compound; system; functional; remark; energy relative to the preferred form with site symmetry m [eV]; mean radius R1 of the first coordination shell of Ta [angstrom]; smallest first-neighbour distance around tantalum [angstrom]; length of the longest bond between tantalum and its nearest neighbours [angstrom]; distance of Ta from the ideal lattice position [angstrom]; net magnetic moment per dopant [μB]
Ta-doped InGaZnO4 (R3m, 25% of Zn sites substituted, 3.1×10²¹ cm⁻³); crystal with Ga and Zn in separate layers, periodic array of neutral dopants, at the undoped r2SCAN lattice, second-lowest competing form, site symmetry 3m; r2SCAN; not checked against measurements; 0.06; 2.055; 1.993; 2.227; 0.11; 1.75